DFT-r2SCAN run on Ni2Ge (P63/mmc), +1% biaxial strain in the (11-20) plane, other dimensions held finished: calculated band gap = 0.00 eV
PET-OMat-S (machine-learned potential) run on hexagonal ScTe (P6₃/mmc, no. 194) finished: softest optical mode frequency at q = 0 (negative if unstable) = 72.00 cm^-1